With DFT (r2SCAN), we obtain for a substrate-free layer, 4.91 nm thick, parallel to the (110) plane of molybdenum (Im-3m) (conduction along [001] at 300 K, 22 atomic planes thick) (remark: not checked against measurements) a ballistic electrical conductance per unit width with a rigid -0.2 eV shift of the Fermi level of 73.8 G₀/nm, a ballistic electrical conductance per unit width with a rigid -0.1 eV shift of the Fermi level of 75.6 G₀/nm, a ballistic electrical conductance per unit width with a rigid +0.1 eV shift of the Fermi level of 79.8 G₀/nm and a ballistic electrical conductance per unit width with a rigid +0.2 eV shift of the Fermi level of 85.2 G₀/nm. With PBEsol on rescaled r2SCAN geometries, we obtain for a free-standing 1 nm thick (11-20) film of Ni2Al3 (P-3m1) (5 atomic layers, 300 K, current along [0001]) (remark: not checked against measurements) a ballistic conductance per unit width G/W of 7.42 G₀/nm, an area-normalized ballistic conductance of 0.575 ×10¹⁵ S/m², a Sharvin conductance per unit area relative to the bulk value of 1.24 and a σ/σ_bulk (same constant τ) of 0.962. Calculations on a free-standing 1.16 nm thick (100) film of Mo3Si (Pm-3n) (9 atomic layers, both faces Mo/Si-terminated, 300 K, current along the more conductive in-plane <100> axis) with DFT (r2SCAN) (remark: not checked against measurements) yield a ballistic conductance per unit width G/W of 12.4 G₀/nm, an area-normalized ballistic conductance of 0.825 ×10¹⁵ S/m², a Sharvin conductance per unit area relative to the bulk value of 0.999 and a σ/σ_bulk (same constant τ) of 0.839. Calculations on a substrate-free layer, 0.43 nm thick, parallel to the (100) plane of ditungsten nitride (I4_1/amd) (conduction along [001] at 300 K, 2 atomic planes thick) with PBEsol on rescaled r2SCAN geometries (remark: not checked against measurements) yield a ballistic electrical conductance per unit width with a rigid -0.2 eV shift of the Fermi level of 5.74 G₀/nm, a ballistic electrical conductance per unit width with a rigid -0.1 eV shift of the Fermi level of 5.55 G₀/nm, a ballistic electrical conductance per unit width with a rigid +0.1 eV shift of the Fermi level of 4.35 G₀/nm and a ballistic electrical conductance per unit width with a rigid +0.2 eV shift of the Fermi level of 3.55 G₀/nm. Calculations on a substrate-free layer, 1.26 nm thick, parallel to the (101) plane of Ru2Al3 (I4/mmm) ([1-1-1] transport at 300 K, 21-atomic-layer slab with two Al-terminated surfaces, each cleaved 0.58 Å above the underlying Al layer) with DFT (r2SCAN) (remark: not checked against measurements) yield a ballistic electrical conductance per unit width with a rigid -0.2 eV shift of the Fermi level of 5.54 G₀/nm, a ballistic electrical conductance per unit width with a rigid -0.1 eV shift of the Fermi level of 5.39 G₀/nm, a ballistic electrical conductance per unit width with a rigid +0.1 eV shift of the Fermi level of 4.76 G₀/nm and a ballistic electrical conductance per unit width with a rigid +0.2 eV shift of the Fermi level of 3.83 G₀/nm. Calculations on a free-standing 1.7 nm thick (010) film of HfSi2 (Cmcm) (11 atomic layers, both faces Si-terminated and cut 2.10 Å above the next Hf layer, 300 K, current along [100]) with PBEsol + non-self-consistent spin-orbit coupling on rescaled r2SCAN geometries (remark: not checked against measurements) yield a ballistic electrical conductance per unit width with a rigid -0.2 eV shift of the Fermi level of 12.5 G₀/nm, a ballistic electrical conductance per unit width with a rigid -0.1 eV shift of the Fermi level of 11.8 G₀/nm, a ballistic electrical conductance per unit width with a rigid +0.1 eV shift of the Fermi level of 10.4 G₀/nm and a ballistic electrical conductance per unit width with a rigid +0.2 eV shift of the Fermi level of 10.6 G₀/nm. With PBEsol + non-self-consistent spin-orbit coupling on rescaled r2SCAN geometries, we obtain for a substrate-free layer, 0.67 nm thick, parallel to the (100) plane of niobium monophosphide (I4_1md) (slab of 4 atomic layers, ordered N adlayer (2.6 atoms/nm²) on the top surface, 300 K, transport along [010]) (remark: not checked against measurements; functionals differ widely on its moments) a ballistic electrical conductance per unit width with a rigid -0.2 eV shift of the Fermi level of 3.65 G₀/nm, a ballistic electrical conductance per unit width with a rigid -0.1 eV shift of the Fermi level of 3.70 G₀/nm, a ballistic electrical conductance per unit width with a rigid +0.1 eV shift of the Fermi level of 2.91 G₀/nm and a ballistic electrical conductance per unit width with a rigid +0.2 eV shift of the Fermi level of 2.89 G₀/nm. With DFT (r2SCAN), we obtain for a substrate-free layer, 1.2 nm thick, parallel to the (10-10) plane of Al3Ir (P6_3/mmc) (thickness 10 atomic layers, two Al-terminated surfaces, T = 300 K, I ∥ [0001]) (remark: not checked against measurements; partly reconstructed from the ideal cut) a ballistic conductance per unit width G/W of 2.32 G₀/nm, an area-normalized ballistic conductance of 0.150 ×10¹⁵ S/m², a Sharvin conductance per unit area relative to the bulk value of 0.450 and a σ/σ_bulk (same constant τ) of 0.283. Calculations on a free-standing 1.5 nm thick (100) film of Nb3Al (Pm-3n) (11 atomic layers, both faces Al/Nb-terminated, 300 K, current along the less conductive in-plane <100> axis) with RPBE on rescaled r2SCAN geometries (remark: not checked against measurements; functionals differ widely on its moments) yield a ballistic electrical conductance per unit width with a rigid -0.2 eV shift of the Fermi level of 7.99 G₀/nm, a ballistic electrical conductance per unit width with a rigid -0.1 eV shift of the Fermi level of 7.49 G₀/nm, a ballistic electrical conductance per unit width with a rigid +0.1 eV shift of the Fermi level of 6.44 G₀/nm and a ballistic electrical conductance per unit width with a rigid +0.2 eV shift of the Fermi level of 6.38 G₀/nm. With DFT (r2SCAN), we obtain for a substrate-free layer, 0.62 nm thick, parallel to the (110) plane of Al2Sc (Fd-3m) (thickness 5 atomic layers, two Al-terminated surfaces, T = 300 K, I ∥ [1-10]) (remark: not checked against measurements; magnetic here, unlike the bulk, perhaps spuriously; functionals differ widely on its moments) a ballistic conductance per unit width G/W of 4.55 G₀/nm, an area-normalized ballistic conductance of 0.565 ×10¹⁵ S/m², a Sharvin conductance per unit area relative to the bulk value of 1.04, a σ/σ_bulk (same constant τ) of 0.972 and a percentage of ballistic conductance carried by majority-spin electrons of 42 %. Calculations on a free-standing 1.09 nm thick (110) film of TaN (Fm-3m) (7 atomic layers, 300 K, current along [001]) with DFT (r2SCAN) (remark: not checked against measurements; magnetic here, unlike the bulk, perhaps spuriously) yield a ballistic conductance per unit width G/W of 10.8 G₀/nm, an area-normalized ballistic conductance of 0.768 ×10¹⁵ S/m², a Sharvin conductance per unit area relative to the bulk value of 0.517, a σ/σ_bulk (same constant τ) of 0.271 and a percentage of ballistic conductance carried by majority-spin electrons of 49 %. With DFT (r2SCAN), we obtain for a substrate-free layer, 0.73 nm thick, parallel to the (100) plane of PtAl (P2_13) (6-atomic-layer slab, both sides Al/Pt-terminated and cleaved 0.92 Å above the next Al/Pt plane, top side covered by an ordered H overlayer (4.2 atoms nm⁻²), at 300 K, current parallel to the less conductive in-plane <100> axis) (remark: not checked against measurements) a ballistic conductance per unit width G/W of 2.99 G₀/nm, an area-normalized ballistic conductance of 0.316 ×10¹⁵ S/m², a Sharvin conductance per unit area relative to the bulk value of 1.56, a σ/σ_bulk (same constant τ) of 1.38 and a ballistic conductance normalized to the clean-film value in the same crystallographic direction of 0.680. With PBEsol + non-self-consistent spin-orbit coupling on rescaled r2SCAN geometries, we obtain for a substrate-free layer, 5 nm thick, parallel to the (111) plane of gold (Fm-3m) (conduction along [1-21] at 300 K, 21 atomic planes thick) (remark: not checked against measurements) a ballistic conductance per unit width G/W of 53.8 G₀/nm, an area-normalized ballistic conductance of 0.842 ×10¹⁵ S/m², a Sharvin conductance per unit area relative to the bulk value of 0.953 and a σ/σ_bulk (same constant τ) of 0.937. Calculations on a free-standing 1.1 nm thick (100) film of CuAl2 (I4/mcm) (11 atomic layers, both faces Al-terminated and cut 1.09 Å above the next Al layer, with 3.5 Cl atoms/nm² adsorbed in an ordered layer on the top face, 300 K, current along [010]) with DFT (r2SCAN) (remark: not checked against measurements; partly reconstructed from the ideal cut) yield a ballistic conductance per unit width G/W of 9.98 G₀/nm, an area-normalized ballistic conductance of 0.704 ×10¹⁵ S/m², a Sharvin conductance per unit area relative to the bulk value of 0.758, a σ/σ_bulk (same constant τ) of 0.584 and a ballistic conductance normalized to the clean-film value in the same crystallographic direction of 0.857. Calculations on a substrate-free layer, 0.47 nm thick, parallel to the (112) plane of Al3Hf (I4/mmm) (D0₂₂ structure, 2 atomic layers, 300 K, current along [1-10]) with RPBE on rescaled r2SCAN geometries (remark: not checked against measurements) yield a ballistic conductance per unit width G/W of 2.26 G₀/nm, an area-normalized ballistic conductance of 0.369 ×10¹⁵ S/m², a Sharvin conductance per unit area relative to the bulk value of 0.811 and a σ/σ_bulk (same constant τ) of 0.581. Calculations on a substrate-free layer, 1.61 nm thick, parallel to the (10-10) plane of tantalum disilicide (P6_222) ([0001] transport at 300 K, 23-atomic-layer slab with two Si-terminated surfaces, each cleaved 0.66 Å above the underlying Si layer) with DFT (r2SCAN) (remark: not checked against measurements) yield a ballistic electrical conductance per unit width with a rigid -0.2 eV shift of the Fermi level of 3.94 G₀/nm, a ballistic electrical conductance per unit width with a rigid -0.1 eV shift of the Fermi level of 4.62 G₀/nm, a ballistic electrical conductance per unit width with a rigid +0.1 eV shift of the Fermi level of 5.31 G₀/nm and a ballistic electrical conductance per unit width with a rigid +0.2 eV shift of the Fermi level of 4.14 G₀/nm. With PBEsol + non-self-consistent spin-orbit coupling on rescaled r2SCAN geometries, we obtain for a substrate-free layer, 0.9 nm thick, parallel to the (0001) plane of dipalladium silicide (P-62m) (5 atomic layers thick, each surface Pd/Si-terminated and cut 1.75 Å above the underlying Pd/Si layer, T = 300 K, current in the [1-100] direction) (remark: not checked against measurements) a ballistic electrical conductance per unit width with a rigid +0.2 eV shift of the Fermi level of 4.84 G₀/nm. Calculations on a free-standing 1.3 nm thick (110) film of Al3Sc (Pm-3m) (9 atomic layers, both faces Al-terminated, with 4.2 N atoms/nm² adsorbed in an ordered layer on the top face, 300 K, current along [1-10]) with PBEsol on rescaled r2SCAN geometries (remark: not checked against measurements) yield a ballistic conductance per unit width G/W of 5.21 G₀/nm, an area-normalized ballistic conductance of 0.311 ×10¹⁵ S/m², a Sharvin conductance per unit area relative to the bulk value of 0.540, a σ/σ_bulk (same constant τ) of 0.248 and a ballistic conductance normalized to the clean-film value in the same crystallographic direction of 0.716. Calculations on a free-standing 1.12 nm thick (111) film of OsAl (Pm-3m) (13 atomic layers, both faces Al-terminated, 300 K, current along [1-21]) with RPBE on rescaled r2SCAN geometries (remark: not checked against measurements) yield a ballistic conductance per unit width G/W of 11.1 G₀/nm, an area-normalized ballistic conductance of 0.757 ×10¹⁵ S/m², a Sharvin conductance per unit area relative to the bulk value of 0.565 and a σ/σ_bulk (same constant τ) of 0.288. With DFT (r2SCAN), we obtain for a substrate-free layer, 1.11 nm thick, parallel to the (001) plane of nickel monosilicide (Pnma) (atomic layers: 16, termination: Si on Ni (both surfaces), as-cut outer layer spacing: 0.59 Å, adsorbate: H (ordered, top surface), coverage: 5.9 atoms/nm², temperature: 300 K, current direction: [010]) (remark: not checked against measurements) a ballistic electrical conductance per unit width with a rigid -0.2 eV shift of the Fermi level of 7.63 G₀/nm, a ballistic electrical conductance per unit width with a rigid -0.1 eV shift of the Fermi level of 7.65 G₀/nm, a ballistic electrical conductance per unit width with a rigid +0.1 eV shift of the Fermi level of 7.47 G₀/nm and a ballistic electrical conductance per unit width with a rigid +0.2 eV shift of the Fermi level of 6.78 G₀/nm. With DFT (r2SCAN), we obtain for a substrate-free layer, 1.19 nm thick, parallel to the (101) plane of moly disilicide (I4/mmm) (atomic layers: 12, termination: Si on Mo (both surfaces), as-cut outer layer spacing: 0.99 Å, adsorbate: H (ordered, top surface), coverage: 7.4 atoms/nm², temperature: 300 K, current direction: [1-1-1]) (remark: not checked against measurements) a ballistic electrical conductance per unit width with a rigid -0.2 eV shift of the Fermi level of 3.80 G₀/nm, a ballistic electrical conductance per unit width with a rigid -0.1 eV shift of the Fermi level of 4.26 G₀/nm, a ballistic electrical conductance per unit width with a rigid +0.1 eV shift of the Fermi level of 4.04 G₀/nm and a ballistic electrical conductance per unit width with a rigid +0.2 eV shift of the Fermi level of 4.08 G₀/nm. Calculations on a substrate-free layer, 0.65 nm thick, parallel to the (0001) plane of osmium (P6_3/mmc) (slab of 3 atomic layers, ordered N adlayer (7.7 atoms/nm²) on the top surface, 300 K, transport along [1-100]) with DFT (r2SCAN) (remark: not checked against measurements) yield a ballistic electrical conductance per unit width with a rigid -0.2 eV shift of the Fermi level of 9.21 G₀/nm, a ballistic electrical conductance per unit width with a rigid -0.1 eV shift of the Fermi level of 10.3 G₀/nm, a ballistic electrical conductance per unit width with a rigid +0.1 eV shift of the Fermi level of 10.4 G₀/nm and a ballistic electrical conductance per unit width with a rigid +0.2 eV shift of the Fermi level of 9.67 G₀/nm. Calculations on a substrate-free layer, 1.1 nm thick, parallel to the (100) plane of gold dialuminide (Fm-3m) (thickness 7 atomic layers, two Al-terminated surfaces, T = 300 K, I ∥ [011]) with DFT (r2SCAN) (remark: not checked against measurements) yield a ballistic electrical conductance per unit width with a rigid -0.2 eV shift of the Fermi level of 9.70 G₀/nm, a ballistic electrical conductance per unit width with a rigid -0.1 eV shift of the Fermi level of 9.88 G₀/nm, a ballistic electrical conductance per unit width with a rigid +0.1 eV shift of the Fermi level of 9.63 G₀/nm and a ballistic electrical conductance per unit width with a rigid +0.2 eV shift of the Fermi level of 9.39 G₀/nm. With DFT (r2SCAN), we obtain for a substrate-free layer, 0.84 nm thick, parallel to the (110) plane of zirconium disilicide (Cmcm) ([001] transport at 300 K, 14-atomic-layer slab with two Si-terminated surfaces, each cleaved 0.37 Å above the underlying Si layer) (remark: not checked against measurements) a ballistic conductance per unit width G/W of 4.14 G₀/nm, an area-normalized ballistic conductance of 0.384 ×10¹⁵ S/m², a Sharvin conductance per unit area relative to the bulk value of 1.02 and a σ/σ_bulk (same constant τ) of 0.603.